Task: estimate the LDA (VWN) result for VTaCSi [R3m] (under 15 GPa).
Answer: average DOS within approximately ±0.2 eV of the Fermi level 0.883 states/eV per atom and average Fermi velocity 3.486 10⁵ m/s

Task: estimate the r²SCAN result for PdNiGe4 [R-3m].
Answer: average DOS within approximately ±0.2 eV of the Fermi level 0.361 states/eV per atom

Q: What does MS2 give for RuTiSr$_2$O$_6$ [P4/mmm]?
A: The average DOS within approximately ±0.2 eV of the Fermi level is 0.382 states/eV per atom.

Q: What does SCAN give for TiTaNbN3 [Imm2]?
A: The average DOS within approximately ±0.2 eV of the Fermi level is 0.408 states/eV per atom.

Q: What does GGA-PBE give for MnLa$_3$Br$_3$ [Pm$\bar{3}$m] (remark: not the ground state)?
A: The average DOS within approximately ±0.2 eV of the Fermi level is 1.044 states/eV per atom, the spin polarisation of the electronic states near the Fermi level is -1.18 % and the maximum site-projected spin moment is 2.687 Bohr magnetons.

Q: What does r²SCAN+rVV10 give for WTaTe$_4$ [P$\bar{6}$m2]?
A: The average DOS within approximately ±0.2 eV of the Fermi level is 0.490 states/eV per atom.

Q: What does GGA-PBEsol give for ZrW4C5 [P-6m2]?
A: The average DOS within approximately ±0.2 eV of the Fermi level is 0.346 states/eV per atom.

Q: What does optB88-vdW give for ordered CoGe$_{0.5}$Si$_{0.5}$ [P2$_1$/m]?
A: The average DOS within approximately ±0.2 eV of the Fermi level is 0.611 states/eV per atom, the spin polarisation of the electronic states near the Fermi level is -23.13 % and the maximum site-projected spin moment is 0.328 Bohr magnetons.